Computed values

BiTeSe₄ (P2/m, No. 10), nanosheet, 4 layers thick / rVV10 / electron work function 5.85 eV
HfSnGe₂O₈ (Imm2, No. 44) / DFT-HSE06 / calculated energy band gap 3.54 eV
Ag2Zn3Ga2 (C2/m), (100) surface, 17.3 Å film / DFT (LDA) (remark: doubtful: it includes the strain energy of another functional's geometry) / E_surf 1.18 J m-2
BaW₂O₆ (C2/m, No. 12) / DFT-PBEsol / calculated energy band gap 1.17 eV
Li2TiF6 (P42/mnm), O substituting for F (site 1 of 2), 8.33% O / DD-r²SCANH / calculated largest Eg near the Fermi energy 6.705 eV / calculated occupied-unoccupied gap 6.705 eV / net spin magnetic moment per cell 1 μ_B / largest local spin magnetic moment μ_spin 0.774 μ_B
Na₂TlAs (P2₁/m, No. 11), (010) face, film thickness 11.3 Å / HISS+SOC / calculated smallest valence-to-conduction band gap at the same k-point 1.175 eV
CdZn₇Se₂Te₆ (Pmm2, No. 25), neutral Zn monovacancy (V(Zn)) (site 5 of 5), 32-site supercell, all Δμ = 0 relative to the elemental phases / PET-OMat-S (machine-learned potential) / defect formation energy 2.21 eV
Zn4Se3Te (Pmm2), neutral Se vacancy (site 1 of 2), 32-atom cell / r²SCAN+rVV10+SOC / calculated largest Eg near the Fermi energy 1.712 eV / calculated occupied-unoccupied gap 1.712 eV
LaAlPb₂ (P-3m1, No. 164) / DFT-r2SCAN / calculated energy band gap 0.00 eV
SnGe₂Si₂ (C2/m, No. 12), (110) face, H-passivated thin film, t = 8.0 Å / DFT-PBEsol / excess energy per unit surface area vs. the bulk and free H₂ molecules 0.352 J m-2
ZrTaSi (P4/nmm, No. 129), neutral Zr monovacancy (V(Zr)), 24-site supercell, all Δμ = 0 relative to the elemental phases / rev-vdW-DF2 (remark: doubtful: it includes the strain energy of another functional's geometry) / defect formation energy 4.89 eV
NpSeO5, sheet / HSEsol / calculated occupied-unoccupied gap 3.345 eV / largest local spin magnetic moment μ_spin 1.103 μ_B